Calculated properties

V2Cd3O8 in P21 was studied in DFT-r2SCAN, where its shear modulus equals 31 GPa and its Young's modulus equals 85 GPa.
Within DFT-r2SCAN, CuCa in P21/m is found to have a shear modulus of 21 GPa and a Young's modulus of 53 GPa.
CoCdIn2 in P42/mnm was studied in r2SCAN+rVV10, where its shear modulus equals 47 GPa and its Young's modulus equals 117 GPa.
GaAu8 in Immm was studied in DFT-r2SCAN, where its shear modulus equals 10 GPa and its Young's modulus equals 31 GPa.